Calculated properties

adsorbed HCOOH on Mo(321) (cyclopentadienyl precoverage 2.4 nm⁻²), slab area 1.67 × 10⁻¹⁴ cm² per cell; r²SCAN+rVV10//rev-vdW-DF2 (remark: the same calculation in rev-vdW-DF2 missed its lab check on clean surfaces; the layer has a lower arrangement that the search missed; the clean surface's cell may differ in width); change in adsorption energy from the clean surface (positive if weaker): 0.10 eV
adsorbed HCOO on the ruthenium (0001) surface already bearing 1.9 methylcyclopentadienyl groups per square nanometer, slab area 1.59 × 10⁻¹⁴ cm² per cell; RPBE//rev-vdW-DF2 (remark: the same calculation in rev-vdW-DF2 missed its lab check on clean surfaces; the clean surface's cell may differ in width); change in adsorption energy from the clean surface (positive if weaker): -0.06 eV
RhH(CO)4 adsorbed on Rh(111) precovered with 10.2 O per nm², 1.57 nm² cell; RPBE//rev-vdW-DF2 (remark: the same calculation in rev-vdW-DF2 missed its lab check on clean surfaces; it may split as it lands; a bond is so stretched that an adsorbate may be little more than its pieces; an adsorbed state may be short-lived; the clean surface was searched harder than the layer; the clean surface's cell may differ in width); change in adsorption energy from the clean surface (positive if weaker): 2.51 eV